DFT results

According to ωB97M-V//ωB97X-D3(BJ), the gas-phase ion-pair formation e⁻ + SbMe2(NHtBu) → SbMe(NHtBu)⁺ + CH3⁻ + e⁻ (remark: not checked against measurements) has a thermochemical threshold at 0 K of 8.77 eV. At the r²SCAN+rVV10 level, CoCp2 adsorbed on fluorinated bixbyite Y2O3(111), with 3.1 bridging F per nm² (coverage 0.52 per nm², intact) shows a net Bader charge of the adsorbate of 0.03 e, a vacuum level shift upon adsorption of -0.41 eV and an adsorbate spin magnetic moment from Hirshfeld partitioning (absolute value) of 0.98 μB. At the RPBE//rev-vdW-DF2 level, CH3 on tetragonal MoSi2(112), Si-terminated, precovered with PF3 (4.0 nm⁻²) (lateral cell area: 1.24 nm²) (remark: the same calculation in rev-vdW-DF2 missed its lab check on clean surfaces; the surface itself rearranges; the layer rearranges into a lower form than its reference; an adsorbed state may be short-lived; the layer has a lower arrangement that the search missed; the search may have missed a lower arrangement of the layer) shows an adsorption energy E_ads (negative = bound) of -2.30 eV. According to r²SCAN+rVV10, the etch step (*Ge)2(*GeH)Ge• + SF4(g) → (*Ge)2(*GeH)GeF + SF3(g) (the dangling bond taking F from SF4) on dimerized Ge(100)-(2×1) with one terminal Ge-H bond per dimer atom (1.28 nm² slab model) (remark: a structure isn't fully relaxed) has a change in outward dipole moment per cell after the reaction step and removal of any gaseous product, relative to the surface before the step of -0.20 e Å. According to LC-ωPBE-D3(BJ)/SMD//B3LYP-D4, the aqueous Ti(OH)F2-OTi(OH)3 + HF reaction (Ti–O cleavage, TiO2 cluster model) (explicit solvation by 3 extra H2O, etchant conc. 1 M, alternate mechanism to the lowest found, via initial addition of the new ligand to the metal) (remark: this method missed its lab check; the metal has fewer neighbors than in many solids, so may react far more easily than its film; the metal may hold too few waters; ωB97M-V's barriers on metals are below measured ones; forms with a further bridge, which can be much lower, were left out) has a maximum Gibbs energy rise from the reactants or any minimum to a later transition state at 25 °C of 54.0 kJ/mol. At the r2SCAN level, an extra He atom in amorphous Ta4N5 (in one cell, at the most stable site, with nearby atoms N 2.29, N 2.32, N 2.42, N 2.46, N 2.48, N 2.49, Ta 2.63, Ta 2.67, Ta 2.79, Ta 2.81, Ta 3.10, Ta 3.23, Ta 3.23 Å away) (remark: a learned potential made the glass) shows an ω_min of the three He vibrational modes in the frozen-host approximation of 355 cm⁻¹, a frozen-host He vibrational frequency ν2 (second of three in ascending order) of 452 cm⁻¹ and a vibrational frequency ν_max of He (highest of 3 modes, fixed host) of 557 cm⁻¹. At the HSE06 on r²SCAN+rVV10 geometries level, polar orthorhombic (Pca21) Hf0.5Zr0.5O2 with Sr on 6.25% of the cation sites and compensating vacancies on 3.12% of the O sites ((001) film biaxially strained by +2%, one Hf15Zr15Sr2O62 SQS, P reversal in 32 f.u., lowest path found, path unconstrained) (remark: not checked against measurements; the path passes a structure below both polar states) shows an energy barrier for polarization reversal of 28.9 meV per formula unit. According to PBEsol, the band of the Si-Si stretch of SiH bonded to two Cl and Si (mixed with the motion of the slab's own bonds; symmetric Si-Cl stretch of Cl bonded to Si; one mode per cell) at the reacting site after the step SiHCl3(g) → SiHCl2* + Cl* (at the two atoms of one dimer (bare Si and bare Si)) on otherwise Cl-terminated Si(001)-2×1 (A_cell = 2.4 nm²) (remark: not checked against measurements; the product may have lower forms; less sure, as it couples to atoms that were held; rough, from few k-points) has an in-plane IR intensity per cell (x + y) of 0.9 km/mol. According to PBEsol (partly with r²SCAN force constants) + T-matrix and Boltzmann transport, the point defect Mo_In in zinc-blende InAs (space group F-43m, cubic) (defect charge +1, spin moment 2 μB, concentration 1·10²⁰ cm⁻³, neglecting scattering by free electrons and holes) (remark: the same calculation in r2SCAN missed its lab check on dopants that give free carriers; the defect's scattering is probably a little low; leaves out scattering by the defect's spin or reorientation; the host's gap nearly or wholly closes in this functional) has a phonon thermal conductivity at 300 K with mean free paths limited to 20 nm by boundary scattering of 2.62 W/m·K, a phonon thermal conductivity at 300 K with mean free paths limited to 100 nm by boundary scattering of 5.13 W/m·K and a phonon thermal conductivity at 300 K with mean free paths limited to 1000 nm by boundary scattering of 9.58 W/m·K. At the RPBE level, diffusion of the pair of substitutional Cu and a vacancy on Al sites along the coincidence interface of Al3Sc(111) with Ti-terminated TiN(111) (1:4 surface unit cells, twist angle 0°, in-plane strain in TiN of -3.4% and -3.4%) (remark: the same calculation in r2SCAN missed its lab check; an idealized interface) shows a defect segregation energy, E_seg, from the Al3Sc bulk to the boundary (negative for attraction) of 0.46 eV. According to HSE06+D3(BJ)//r²SCAN+rVV10, a 6-atom niobium nucleus on the surface of monolayer WS2 (unreacted adsorbed state) (remark: the same calculation in r2SCAN+rVV10 missed its lab check) has an energy of the non-flat (heaped or upright) geometry referenced to the flat-lying geometry of -2.60 eV. According to r²SCAN+rVV10, N2H4/fluorinated rutile-TiO2(110) (F_t 5.2 nm⁻², F_br 5.2 nm⁻²) (0.87 intact molecules per nm²) (remark: the surface is metastable, as it has a lower form) has a shortest N_ads–Ti_surf bond distance of 2.22 Å, a length of the shortest N-H···F H-bond, measured from the adsorbate H atom to the acceptor of 2.03 Å, a largest N-N bond length change upon adsorption of -0.011 Å and a maximum adsorption-induced N–H bond length change of 0.009 Å. According to rev-vdW-DF2, SiCl4/iPr-amd-covered CoSi2(111) (Si-terminated, 1.3 iPr-amd/nm²) (1.49 nm² cell, iPr-amd: N,N'-diisopropylacetamidinate) (remark: this method missed its lab check on clean surfaces; the clean surface's cell may differ in width) has a ΔΔE_ads vs. clean surface (positive = weaker binding) of -0.06 eV. At the r²SCAN with semicore states level, a Zn atom (bonded to 3 O at 1.85 to 1.92 Å) in amorphous Ga-Zn mixed oxide with a molar Ga-to-Zn ratio of 1:2 (quenched sample no. 5, free of defects) (remark: such values missed their lab check; a learned potential made the glass) shows a ⁶⁷Zn quadrupolar coupling constant C_Q of 59.3 MHz. At the RPBE + harmonic transition-state theory on rescaled rev-vdW-DF2 geometries and vibrations level, outward diffusion of B at the Al/Ru-terminated RuAl(110) surface (1.3 B atoms/nm², from its most stable site 2.15 to 4.3 Å deep to that up to 2.15 Å deep) (remark: not checked against measurements) shows a log₁₀ rate constant (s⁻¹) at 200 °C of 3.4, a log₁₀ rate constant (s⁻¹) at 300 °C of 5.1 and a log₁₀ rate constant (s⁻¹) at 400 °C of 6.3. At the r²SCAN with HSE06 band edges + a hydrogenic model with r²SCAN's band mass level, the point defect Li_i in cubic AlP (remark: a lower state may be missing) shows an ε(+1/0) − Ev of 2.23 eV and a donor ionization energy (+1/0) of 0.05 eV. At the r²SCAN+rVV10 level, the reaction Mg-O + HF → Mg-F + H-O of one molecule with one Mg-O bond in amorphous CaMgSi2O6 (at one 1.92 Å bond picked as typical, with the attacked Mg bonded to 4 O, and the leaving O to 1 Si, 1 Mg and 1 Ca at angles of 128° and 133° to the bond) (remark: this method missed its lab check on reaction energies; a learned potential made the glass; other bonds change too; the search is unsure in glasses with a metal; the molecule falls apart with no barrier; the attacked bond doesn't fully break) shows a reaction Gibbs energy at 25 °C and 1 bar partial pressure of each gas of 0.08 eV, a reaction Gibbs energy at 400 °C and 1 bar partial pressure of each gas of 0.68 eV and a reaction Gibbs energy at 900 °C and 1 bar partial pressure of each gas of 1.45 eV. According to LAK on r²SCAN geometries, an O atom (neighbours In at 2.11 Å (which has 5 O), In at 2.15 Å (5 O), In at 2.19 Å (6 O); 2.65 Å from the defect) at an O vacancy with one H 2.0 Å away (charge 0; as H on metal; the missing O was bonded to 3 In and 1 Zn; the metals nearest to the vacant site are In at 1.9 Å, Ga at 1.9 Å, In at 2.5 Å, In at 3.0 Å and Zn at 3.0 Å) in amorphous mixed oxide of indium, gallium and zinc in the atomic proportions 4:1:1 (remark: not checked against measurements; a learned potential made the glass; the structure isn't a minimum in HSE06; it may ionize in a larger cell; this form is never the stable one in HSE06) has a ¹⁷O isotropic hfcc of -37.2 MHz, a smallest-magnitude principal value of the ¹⁷O hyperfine tensor of -24.1 MHz, a ¹⁷O hyperfine coupling Ayy (intermediate-magnitude principal value) of -24.3 MHz and a ¹⁷O hyperfine coupling Azz (largest-magnitude principal value) of -63.1 MHz. At the HSE06 on r²SCAN+rVV10 geometries level, wurtzite AlN with 25% Be and 25% Ge on the cation sublattice (σ = 0, single SQS configuration, Al24Be12Ge12N48) (remark: this method missed its lab check) shows a computed energy gap (counting any defect levels) of 4.1 eV. At the r²SCAN+rVV10 level, the reaction Si-C + H2 → Si-H + H-C of one molecule with one Si-C bond in amorphous hydrogenated silicon carbonitride (a-SiCN:H) containing 21 at.% hydrogen (Si46N32C26H28 model) (one representative 1.9 Å Si–C bond, first shell of attacked Si: 3 N + 1 C, of leaving C: 1 H + 3 Si at 87°, 123° and 136° from the bond, values at the reaction saddle point) (remark: the glass is a bond-switching model; other bonds change too) shows an imaginary frequency ωi of the unstable mode in an otherwise rigid glass of 882 cm⁻¹, a separation between the Si under attack and the departing C of 2.25 Å, an interatomic distance from the attacked Si center to the attacking H of the reacting molecule of 1.66 Å, an interatomic distance between the reacting molecule's attacking H and the migrating H of 1.15 Å and a d(C_leaving–H_transferred) of 1.25 Å. At the r2SCAN level, Y on Ge's site in alpha-quartz GeO2 (space group P3121) (charge -1) shows an average Bader charge of 4 O atoms 2.1 Å from the defect center of -1.30 e, an average Bader charge of 2 O atoms 3.3 Å from the defect center of -1.27 e, a q_Bader(Ge) for one atom 3.3 Å from the defect center of 2.47 e, an average Bader charge of 3 Ge atoms 3.4 Å from the defect center of 2.48 e, a q_Bader(O) for one atom 3.4 Å from the defect center of -1.27 e and a q_Bader(O) for one atom 3.5 Å from the defect center of -1.27 e. According to r²SCAN on r²SCAN+rVV10 geometries, a surface Zn atom (bonded to 3 O, and to O of the adsorbate; 0.8 Å below the adsorbate-free surface's top heavy atom) beside the adsorbed product of the step O-Sn(OMe)3* + H2O → O-Sn(OH)(OMe)2* + MeOH (earlier: Sn(OMe)4 monomer binds at O-H and loses OMe as MeOH) on OH-terminated amorphous InGaZnO4 (6.9 OH nm⁻²) (surface concentration Γ = 0.86 nm⁻²) (remark: one small patch, and a learned potential made the glass; the surface is metastable, as it has a lower form; the product may have lower forms) has a ground-state partial charge on Zn from Bader analysis of 1.30 e and a QTAIM charge of Zn in the presence of the core hole, including the hole's charge of 1.89 e. According to rev-vdW-DF2, Si3H8 on NiSi(111) (Ni/Si termination) precovered by N,N′-dimethylacetamidinate at 1.9 per nm² (1.54 nm² cell, Me-amd: N,N'-dimethylacetamidinate) (remark: the layer rearranges into a higher form than its reference, and a lower one may exist; an adsorbed state may be short-lived; it may split as it lands; the search may have missed a lower arrangement of the layer) has a longest intra-adsorbate Si-H bond length of 1.51 Å and a length of the longest Si-Si bond within the adsorbed species of 2.36 Å. At the r2SCAN level, the Mn_Ga-Be_Ga associate in wurtzite GaN (space group P6_3mc, hexagonal) (ground-state structure at each charge state q) (remark: not checked against measurements) shows an ε(+1/0) − Ev of 0.89 eV, a pressure coefficient of the energy separation from the VBM up to the (+1/0) level of -3 meV/GPa and a pressure coefficient of the energy separation from the (+1/0) level up to the CBM of 39 meV/GPa.